According to PBEsol, wurtzite cadmium sulfide (P6₃mc, hexagonal) ((112̄0) plane strained biaxially by -2.4%) (remark: doubtful) has a mean electronic relative permittivity of 6.258 and a long-wavelength refractive index (mean over directions) of 2.502. In experiments on unstrained CdS (hexagonal, P63mc), the electronic permittivity is 5.3 (298 K). In experiments on unstrained CdS (wurtzite, P63mc), the refractive index is 2.529.

At the PBE+D3(BJ) level, monoclinic sodium hydroxide shows a mean electronic relative permittivity of 2.338 and a long-wavelength refractive index (mean over directions) of 1.529. Experimentally, NaOH (orthorhombic, Cmcm) has a refractive index of 1.47 (at 589 nm, middle principal value).

At the PBEsol level, monoclinic Cu₂InGaO₄ (C2/m, monoclinic) (remark: doubtful) shows a mean electronic relative permittivity of 5.766 and a long-wavelength refractive index (mean over directions) of 2.401.

According to PBE, CdHgZn2S4 (P3m1) (on the lattice of MgHgZn2S4) (remark: doubtful) has a mean electronic relative permittivity of 7.111 and a long-wavelength refractive index (mean over directions) of 2.667.